First-principles data

defect chalcopyrite cobalt thiogallate | r2SCAN | largest atomic magnetic moment 2.34 μB | saturation magnetic polarisation Js 0.00 T | energy by which FM order is favored over the best competing order -9 meV per magnetic atom
TaSiTe (No. 129) | r²SCAN+D4 | G 33 GPa | Young's modulus E 82 GPa
MgTi3N4 (Pm-3m) | r2SCAN | E_form -1.8 eV per atom
behierite (tantalum borate), temperature: 300 | HSE06 | κL along the highest-κL direction (BTE, HSE06, 300 K) 55.76 W/m-K | isotropic average of κl at 300 K in the absence of isotopic disorder (HSE06 Boltzmann transport calculation) 48.61 W/m-K | 4-phonon scattering normalised by total scattering for heat-transporting modes at 300 K (phonon Boltzmann equation, HSE06 hybrid DFT) 2.4 % | phonon mean free path at which the normalized cumulative κL reaches 0.5 (BTE with HSE06, T = 300 K) 196.0 nm | lattice thermal conductivity κa at 300 K (Boltzmann transport, HSE06 hybrid functional) 44.77 W/m-K | lattice thermal conductivity along the b axis at 300 K from the Boltzmann transport equation with HSE06 44.77 W/m-K